Q: What does r2SCAN meta-GGA give for Ra (Im-3m)?
A: The ε2^inter(3 eV) is 3.6 and the ε2^inter(5 eV) is 0.86.

Q: What does r2SCAN meta-GGA give for Sc3AgS (Pnma)?
A: The ε2^inter(0.5 eV) is 63, the ε2^inter(0.75 eV) is 52, the ε2^inter(1 eV) is 34, the ε2^inter(1.25 eV) is 27, the ε2^inter(1.5 eV) is 19 and the ε2^inter(2 eV) is 9.8.

Q: What does r2SCAN meta-GGA give for tetragonal CaAl3Ge (I4mm, No. 107)?
A: The ε2^inter(0.5 eV) is 29, the ε2^inter(0.75 eV) is 23, the ε2^inter(1 eV) is 25, the ε2^inter(1.25 eV) is 26, the ε2^inter(1.5 eV) is 25 and the ε2^inter(2 eV) is 24.

Task: estimate the r²SCAN+U result for BaNd2Mn2O7 (I4/mmm).
Answer: ε2^inter(3 eV) 0.76 and ε2^inter(5 eV) 1.1

Q: What does r2SCAN meta-GGA give for tetragonal Sc4Ge2C (I4/mmm, No. 139)?
A: The ε2^inter(3 eV) is 11 and the ε2^inter(5 eV) is 8.4.

Task: estimate the r2SCAN meta-GGA result for orthorhombic Ba2Au2In (Cmmm, No. 65).
Answer: ε2^inter(0.5 eV) 43, ε2^inter(0.75 eV) 33, ε2^inter(1 eV) 23, ε2^inter(1.25 eV) 16, ε2^inter(1.5 eV) 12 and ε2^inter(2 eV) 8.5

Q: What does r2SCAN meta-GGA give for Sr2NiPtAl4 (Amm2)?
A: The ε2^inter(3 eV) is 9.8 and the ε2^inter(5 eV) is 5.0.

Task: estimate the r2SCAN meta-GGA result for hexagonal Y4P3Te (P6_3/mmc, No. 194).
Answer: ε2^inter(0.5 eV) 2.4, ε2^inter(0.75 eV) 32, ε2^inter(1 eV) 15, ε2^inter(1.25 eV) 3.8, ε2^inter(1.5 eV) 1.1 and ε2^inter(2 eV) 5.5

Q: What does r²SCAN+U give for Ba2NiOsO6 (P-3m1)?
A: The ε2^inter(0.5 eV) is 3.1, the ε2^inter(0.75 eV) is 0.09, the ε2^inter(1 eV) is 0.69, the ε2^inter(1.25 eV) is 0.80, the ε2^inter(1.5 eV) is 0.68 and the ε2^inter(2 eV) is 0.77.

Task: estimate the r2SCAN meta-GGA result for cubic Zr6Cu16Al7 (Fm-3m, No. 225).
Answer: ε2^inter(3 eV) 12 and ε2^inter(5 eV) 11

Q: What does r²SCAN+rVV10 give for NdSb (Fm-3m)?
A: The ε2^inter(0.5 eV) is 2.7, the ε2^inter(0.75 eV) is 12, the ε2^inter(1 eV) is 17, the ε2^inter(1.25 eV) is 14, the ε2^inter(1.5 eV) is 12 and the ε2^inter(2 eV) is 11.

Task: estimate the r2SCAN meta-GGA result for monoclinic Au3In2Ga (C2/c, No. 15).
Answer: ε2^inter(0.5 eV) 128, ε2^inter(0.75 eV) 61, ε2^inter(1 eV) 46, ε2^inter(1.25 eV) 43, ε2^inter(1.5 eV) 32 and ε2^inter(2 eV) 19

Task: estimate the r2SCAN meta-GGA result for tetragonal Ca2Pt3InAl4 (P-4m2, No. 115).
Answer: ε2^inter(0.5 eV) 63, ε2^inter(0.75 eV) 40, ε2^inter(1 eV) 35, ε2^inter(1.25 eV) 26, ε2^inter(1.5 eV) 20 and ε2^inter(2 eV) 14

Task: estimate the r2SCAN meta-GGA result for ScZr2Ga2 (P4/mbm).
Answer: ε2^inter(3 eV) 11 and ε2^inter(5 eV) 7.7

Q: What does r2SCAN meta-GGA give for tetragonal Ca2Ag4Ga3Sn (P-4m2, No. 115)?
A: The ε2^inter(0.5 eV) is 95, the ε2^inter(0.75 eV) is 50, the ε2^inter(1 eV) is 29, the ε2^inter(1.25 eV) is 28, the ε2^inter(1.5 eV) is 22 and the ε2^inter(2 eV) is 11.

Q: What does r2SCAN meta-GGA give for tetragonal Hf2Au2In (P4_2/mnm, No. 136)?
A: The ε2^inter(3 eV) is 14 and the ε2^inter(5 eV) is 8.2.

Q: What does r2SCAN meta-GGA give for Sc4Ir2Pt (R-3m)?
A: The ε2^inter(3 eV) is 9.4 and the ε2^inter(5 eV) is 13.

Task: estimate the r²SCAN+U+rVV10 result for monoclinic K2CoBr2Cl4 (C2/m, No. 12).
Answer: ε2^inter(3 eV) 3.6 and ε2^inter(5 eV) 1.2

Q: What does r2SCAN meta-GGA give for orthorhombic Au2Al (Cmc2_1, No. 36)?
A: The ε2^inter(3 eV) is 10 and the ε2^inter(5 eV) is 4.5.

Q: What does r2SCAN meta-GGA give for tetragonal BaPt2Sb2 (P4/nmm, No. 129)?
A: The ε2^inter(3 eV) is 8.3 and the ε2^inter(5 eV) is 7.9.

Q: What does r2SCAN meta-GGA give for tetragonal Pd2Pt3Ag (P4/mmm, No. 123)?
A: The ε2^inter(3 eV) is 11 and the ε2^inter(5 eV) is 4.5.

Task: estimate the r2SCAN meta-GGA result for hexagonal Y3Sc (P6_3/mmc, No. 194).
Answer: ε2^inter(3 eV) 9.6 and ε2^inter(5 eV) 4.5

Task: estimate the r2SCAN meta-GGA result for tetragonal Mg4Pd5Cu (P4/mmm, No. 123).
Answer: ε2^inter(3 eV) 7.3 and ε2^inter(5 eV) 4.4

Task: estimate the r2SCAN meta-GGA result for tetragonal PdAg3 (I4/mmm, No. 139).
Answer: ε2^inter(0.5 eV) 5.6, ε2^inter(0.75 eV) 5.4, ε2^inter(1 eV) 14, ε2^inter(1.25 eV) 6.0, ε2^inter(1.5 eV) 7.1 and ε2^inter(2 eV) 9.5